Computed values

Formula; System; Functional; Remark; Quadrupole coupling C_Q of ¹⁷O [MHz]
amorphous InGaZnO4 (cooled at 3 K/ps); "O atom (bonded to 1 In, 1 Ga and 1 Zn; 3.65 Å from the defect) at an O vacancy (charge 0; the missing O was bonded to 1 In, 1 Ga and 1 Zn; nearest metals Ga at 1.5 Å, Zn at 1.8 Å, In at 1.8 Å, In at 3.4 Å and Zn at 3.4 Å)"; LAK on r²SCAN geometries; "such values missed their lab check; a learned potential made the glass"; 3.05